Formula; Symmetry; Case; Method; Result
Sn₂GeAs₄; P4̄2₁m; spin polarization neglected; r²SCAN+rVV10; "density 6.08 g/cm³; cohesive energy 3.34 eV/atom; states at Fermi level 0.183 per eV per atom"
Ge5SiO12; P-1; -; DFT (r2SCAN); "density 6.03 g/cm³; energy above competing phases 68 meV/atom; cohesive energy 5.18 eV/atom"